Computed values

## zirconium silicate (ZrSiO4) [I4_1/amd], F–P complex (F(O)–P(Si)), charge +1, spin 1/2, about Cs symmetry, nucleus: F with 2 Zr at 2.09 to 2.23 Å and 1 O at 2.40 Å, part of the defect, 2.65 Å from the atom with the most spin
HSE06 results
remark: this charge is never the stable one; in a test radical the isotropic part was over 25% off the all-electron value
isotropic ¹⁹F hyperfine coupling a: -0.19 MHz
axial ¹⁹F hyperfine coupling b (A∥ = a + 2b): 2.28 MHz

## MgO [Fm-3m], F on O's site next to N on O's site, charge +1, spin 1/2, about C2 symmetry, nucleus: F with 6 Mg at 2.17 to 2.25 Å, part of the defect, 2.98 Å from the atom with the most spin
DD-PBE0 on HSE06 geometries results
isotropic ¹⁹F hyperfine coupling a: -13.5 MHz
axial ¹⁹F hyperfine coupling b (A∥ = a + 2b): 0.96 MHz
net spin on the atom (in its Voronoi cell): -0.002 electrons

## alpha-quartz GeO2 [P3121], F on O's site next to Si on Ge's site, charge 0, spin 1/2, about C1 symmetry, nucleus: F with 1 Si at 1.60 Å, part of the defect, 2.54 Å from the atom with the most spin
HSE06 results
remark: this charge is never the stable one; in a test radical the isotropic part was over 25% off the all-electron value
isotropic ¹⁹F hyperfine coupling a: 645 MHz
axial ¹⁹F hyperfine coupling b (A∥ = a + 2b): 87.2 MHz

## hexagonal La2O3 [P-3m1], F on O's site next to Sr on La's site, charge +1, spin 1/2, on the O site with 6 La at a mean 2.73 Å, about C1 symmetry, nucleus: F with 5 La at 2.79 to 2.83 Å, 1 Sr at 2.82 Å and 6 O at 3.05 to 3.18 Å, part of the defect, 3.98 Å from the atom with the most spin
DD-PBE0 on HSE06 geometries results
remark: a lower, rearranged state exists
isotropic ¹⁹F hyperfine coupling a: -0.62 MHz
axial ¹⁹F hyperfine coupling b (A∥ = a + 2b): 0.84 MHz
net spin on the atom (in its Voronoi cell): 0.000 electrons

## 4H-SiC [P63mc], Sc on Si's site next to interstitial F, 4H polytype, charge -1, spin 1/2, on the quasi-cubic site of Si, about C1 symmetry, nucleus: F with 3 Si at 1.88 to 2.14 Å and 1 Sc at 2.11 Å, part of the defect, 2.21 Å from the atom with the most spin
HSE06 results
remark: this charge is never the stable one; in a test radical the isotropic part was over 25% off the all-electron value
isotropic ¹⁹F hyperfine coupling a: 45.0 MHz
axial ¹⁹F hyperfine coupling b (A∥ = a + 2b): 39.1 MHz